## TiC (Fm3̄m), V_Ti–B complex, B next to 4 C, host C displaced off the lattice sites, including the vacancy's formation, B taken from B2H6 with release of H2, removed Ti referred to the pure element
PBEsol on rescaled r2SCAN geometries results
remark: not checked against measurements
solution energy (without zero-point energy): 4.98 eV
solution energy (with zero-point energy from r2SCAN): 4.66 eV

## Y in place of Hf at the 180° domain wall on (010) in polar orthorhombic (Pca21) HfO2, with the tetragonal pattern reversed and the polar layers in register, which is locally Pbca, charge -1, defect at (0, 0, 0) of the non-polar parent's cell, one defect per 53 Å² of wall, wall moving with oxygen crossing the cation plane
r2SCAN+rVV10 results
remark: not checked against measurements; uncorrected for its images' field, which can attract the wall
barrier for the wall to step through the defect (easier direction): 0.909 eV
barrier for the wall to step through the defect (harder direction): 0.952 eV
highest overall climb for the wall to pass the defect (easier direction): 0.910 eV
highest overall climb for the wall to pass the defect (harder direction): 0.952 eV

## ordered Ge₀.₂₅Si₀.₇₅ (P4̄m2), K incorporated on the Si sublattice, at the 2g position of the ordered alloy, a site surrounded by 2 Si and 2 Ge atoms at 2.38 Å on average
r2SCAN with HSE06 band edges results
remark: unreliable, as a larger cell changes the relaxation energy greatly; this method missed its lab check on levels
relaxation energy (electron capture at charge +1): 0.12 eV
mean phonon energy (electron capture at charge +1): 23 meV

## AlN, pair made of Li incorporated on the Al sublattice and H at an interstitial site, defect charge 0, Cs symmetry, near-C3v geometry
r2SCAN results
bond length H-N (at the defect): 1.014 Å
distance H···N (to the nearest acceptor that the defect's H faces): 2.528 Å
bond length Li-H (at the defect): 1.823 Å
net spin moment: 1 μB

## c-In₂O₃, Bi incorporated on the In sublattice, charge +2, on the In site with 6 O at 2.18 Å, atom: O with 1 Bi at 2.12 Å and 3 In at 2.20 to 2.30 Å, 2.1 Å from the defect
r2SCAN ΔSCF results
remark: such values missed their lab check
core-level O 1s binding-energy shift (relative to the perfect crystal): 1.26 eV
initial-state part of the O 1s shift (relative to the perfect crystal): 1.53 eV
final-state (screening) part of the O 1s shift (relative to the perfect crystal): -0.27 eV

## V_O in amorphous In-Ga-Zn-O (In:Ga:Zn = 3:1:2 at. ratio), N = 168 atoms, sample 3, E_F − E_CBM = 0, with respect to ½O₂
HISS results
remark: a learned potential made the glass; not checked against measurements; the highest saddle's energy is only estimated; corrected for the glass's own relaxation
lowest formation energy plus long-range migration barrier (charge +2): 4.43 eV

## a-SiO₂ (4.1 OH/nm²), reaction Mo(CO)6 → Mo(CO)5* + CO at a full inhibitor layer of butylphosphonic acid (bound by BuPO3H2 + OH* → PC4H10O3* + H2O; 3.4 per nm²), less one molecule per cell,, A = 1.45 nm², P = 10 Pa
transition-state theory on HSE06-D3(BJ)//r2SCAN+rVV10 results
remark: not checked against measurements; from a constrained structure, not a true saddle; one patch of a glass that a learned potential made; the slab has a lower form; with estimated vibrations
log10 of the net rate per site in s⁻¹, ignoring competing reactions (150 °C): -19.0
log10 of the net rate per site in s⁻¹, ignoring competing reactions (250 °C): -15.5
log10 of the net rate per site in s⁻¹, ignoring competing reactions (350 °C): -13.0

## In-Ga-Zn oxide (amorphous, 1:1:4 metal atomic ratio), O atom (bonded to 2 Ga and 1 Zn; 2.84 Å from the defect) at interstitial H (charge -1; as a hydroxyl; nearest metals Zn at 2.5 Å, In at 2.5 Å, Zn at 2.6 Å, Zn at 2.6 Å and In at 2.7 Å)
r2SCAN results
remark: not checked against measurements; a learned potential made the glass; it may ionize in a larger cell; metals trap two of the electrons, and in HSE06 such forms are almost never as stable as charge +1; includes a lasting rearrangement of the glass; without the cell's charged background, about 0.2 eV higher per unit of positive charge; with the core hole its sign may differ
initial-state O 1s binding-energy shift (relative to its element's mean in the defect-free film): -0.02 eV
initial-state O 1s binding-energy shift (relative to the same atom without the defect): -0.02 eV

## bare Ru(0001), reaction Ru(dmbd)(CO)3 → C9H9O3Ru* + H* (by C-H scission; Ru(dmbd)(CO)3 = tricarbonyl(2,3-dimethylbutadiene)ruthenium) at a full inhibitor layer of butylphosphonic acid (bound by BuPO3H2 → PC4H10O3* + ½ H2; 5.7 per nm²), 1.57 nm² cell
optB88-vdW//r2SCAN+rVV10 results
remark: not checked against measurements; a structure isn't fully relaxed; a surface atom is drawn up, over an unknown barrier; from a constrained structure, not a true saddle; the reference layer relaxed to a lower form
transition-state energy (relative to the separated reactants): 7.11 eV
activation barrier (from the adsorbed state): 7.79 eV
shift of the transition-state energy by the inhibitor (inhibited less uninhibited surface, each at its best site): 9.98 eV

## β-Si₃N₄ (P6₃/m), Os incorporated on the Si sublattice, spin-polarized, total moment 1 μB at charge state +1 and 0 μB at charge state 0
HSE06 + one-dimensional multiphonon theory results
remark: from an extrapolated curve; such values missed their lab check badly, and real capture can be far faster
direct multiphonon capture cross-section at 300 K (hole capture at charge 0): 1.5e-20 cm²
direct multiphonon capture cross-section at 150 K (hole capture at charge 0): 1.3e-20 cm²
direct multiphonon capture cross-section at 450 K (hole capture at charge 0): 2.3e-20 cm²
direct multiphonon capture coefficient at 300 K (hole capture at charge 0): 1.8e-13 cm³/s
activation energy of the capture cross-section near 300 K (hole capture at charge 0): 0.02 eV

## gaseous Se(OEt)2, name: diethoxoselenium
ωB97X-D3(BJ) results
zero-point energy: 3.866 eV

## gas-phase dissociative electron attachment e⁻ + BH2(SiMe3) → BH2 + SiMe3⁻
ωB97M-V//ωB97X-D3(BJ) results
remark: not checked against measurements
thermochemical threshold energy at 0 K: 2.87 eV